Simulation summary

We ran r2SCAN meta-GGA on zinc blende GaN with Zn on 16.7% of the cation sites and Sn on 16.7% of the cation sites (stress-free, one quasi-random Ga32Zn8Sn8N48 cell) (remark: not checked against measurements) and found that its lattice constant a is 4.588 Å. When P/N co-substituted anatase TiO2 with 1 P on the Ti sublattice and 1 N on the O sublattice per 16 f.u. (energetically preferred among sampled configurations, mechanically free, P1 structure, axes a ≤ b of the anatase parent cell) is calculated with DFT (PBEsol) (remark: not checked against measurements), the lattice constant a is 3.737 Å, the lattice constant b is 3.793 Å, the lattice constant c is 9.634 Å, the volume per formula unit is 34.14 Å³ and the largest deviation of a cell angle from 90° is 0.2 degrees. We ran DFT (PBEsol) on cation-deficient rocksalt Zn0.67Mg0.33O with 4.17% La and 2.08% compensating vacancies on the cation sublattice (fully relaxed, single Zn29Mg16La2O48 SQS) (remark: not checked against measurements) and found that its lattice constant a is 4.302 Å. We ran r2SCAN meta-GGA on NbN (Fm-3m) (under a constant hydrostatic pressure of 8 GPa) (remark: in r2SCAN the structure is unstable, or nearly so, even before it's strained) and found that its lattice constant a is 4.377 Å. In the lab, NbN (cubic, Fm-3m) at ambient pressure shows a = 4.385 Å (powder). We ran DFT (PBEsol) on rutile-structured TiO2 with P-for-Ti substitutions and Ti vacancies (4 and 1, respectively, per 12 f.u.) (lowest in energy of the arrangements tried, relaxed to σij = 0, C2 space group, indexed on the ideal rutile cell with a ≤ b) (remark: not checked against measurements; the rutile cell is partly reconstructed) and found that its lattice constant a is 4.549 Å, its lattice constant b is 4.555 Å, its lattice constant c is 3.377 Å, its volume per formula unit is 33.96 Å³ and its largest deviation of a cell angle from 90° is 13.9 degrees. We ran r2SCAN meta-GGA on rock salt GaN with Li on 8.33% of the cation sites and Ta on 8.33% of the cation sites (stress-free, one quasi-random Ga40Li4Ta4N48 cell) (remark: not checked against measurements) and found that its lattice constant a is 4.249 Å. We ran r2SCAN meta-GGA on ZnO:Ca (8.33 cat%), layered hexagonal structure with the layers fixed flat (-2% biaxial strain relative to the wurtzite phase's (0001) plane, one Zn44Ca4O48 SQS cell) (remark: not checked against measurements) and found that its lattice constant a is 3.216 Å and its lattice constant c is 5.399 Å. When Zn/Nb-substituted SrZrO3 in the perovskite structure (1 Zr-site Zn and 2 Zr-site Nb per 8 f.u.) (most stable configuration found, fully relaxed, P-1 symmetry, pseudocubic a ≤ b ≤ c) is calculated with DFT (PBEsol) (remark: not checked against measurements), the lattice constant a is 4.044 Å, the lattice constant b is 4.053 Å, the lattice constant c is 4.062 Å, the volume per formula unit is 66.59 Å³, the mean bond angle at the anions that join octahedra is 157.1 degrees and the largest deviation of a cell angle from 90° is 0.4 degrees. We ran r2SCAN+rVV10 on (Sc, Li)-codoped rock-salt MgO (1 Sc and 1 Li replacing Mg, 16 formula units) (most stable configuration found, fully relaxed, I4/mmm symmetry, pseudocubic a ≤ b ≤ c) (remark: not checked against measurements) and found that its lattice constant a is 4.200 Å, its lattice constant b is 4.200 Å, its lattice constant c is 4.209 Å and its volume per formula unit is 18.56 Å³. When Zn-Ti co-doped h-BN-like Al0.75Sc0.25N (8.33% Zn, 8.33% Ti of cation sites), constrained to be planar (fully relaxed, single Al28Sc12Ti4Zn4N48 SQS) is calculated with DFT (PBEsol) (remark: not checked against measurements), the lattice constant a is 3.421 Å and the lattice constant c is 4.292 Å. When BeO:Zn (41.7 cat%), layered hexagonal structure with the layers fixed flat (fully relaxed, single Be28Zn20O48 SQS) is calculated with DFT (PBEsol) (remark: not checked against measurements), the lattice constant a is 3.001 Å and the lattice constant c is 4.682 Å. We ran DFT-LDA on perovskite CaTiO3 with 1 Cd for Ca in 8 formula units (stress-free, space group Pm, pseudocubic axes a ≤ b ≤ c) (remark: not checked against measurements) and found that its lattice constant a is 3.760 Å, its lattice constant b is 3.768 Å, its lattice constant c is 3.771 Å and its volume per formula unit is 53.40 Å³. We ran r2SCAN+rVV10 on rock salt GaN with Be on 12.5% of the cation sites and Hf on 12.5% of the cation sites (stress-free, one quasi-random Ga36Be6Hf6N48 cell) (remark: not checked against measurements) and found that its lattice constant a is 4.263 Å. When polar orthorhombic (Pca21) HfO2 with N on 3.12% of the anion sites and H on 3.12% of the anion sites (stress-free, Hf32O60N2H2 cell) is calculated with r2SCAN+rVV10 (remark: not checked against measurements), the lattice constant a is 5.226 Å, the lattice constant b is 5.020 Å and the lattice constant c is 5.056 Å. We ran DFT (PBEsol) on B1 CaO with 2 substitutional Ba on the Ca sublattice per 16-formula-unit supercell (one quasi-random cell, stress-free, space group Fmmm, pseudocubic axes a ≤ b ≤ c) (remark: not checked against measurements) and found that its lattice constant a is 4.870 Å, its lattice constant b is 4.870 Å, its lattice constant c is 4.873 Å, its volume per formula unit is 28.90 Å³ and its largest deviation of a cell angle from 90° is 0.3 degrees. We ran r2SCAN+rVV10 on layered hexagonal (held flat) GaN with Ca on 18.8% of the cation sites and compensating vacancies on 6.25% of the N sites (stress-free, one quasi-random Ga39Ca9N45 cell) (remark: not checked against measurements) and found that its lattice constant a is 3.397 Å and its lattice constant c is 4.759 Å.